First-principles data

r²SCAN+rVV10 predicts that a Si atom (bonded to 3 H and N; one of 2 alike) of intact adsorbed trisilylamine on clean m-ZrO2(-111) (at a coverage of 0.75/nm²) (remark: at best metastable, as a reacted form is lower) has a shortest bond length Si-H of 1.48 Å, a longest bond length Si-H of 1.49 Å, a bond length Si-N of 1.76 Å and a height above the adsorbate-free surface's top heavy atom of 2.4 Å.